First-principles data

Calculations on PtTeSe4 (C2/m, no. 12) with r2SCAN+rVV10 yield a m_h* (DOS) of 2.0 m0, a 300 K effective density of valence-band states N_V of 7.1e+19 cm^-3 and an energy spacing of the two uppermost valence bands of 0.85 eV.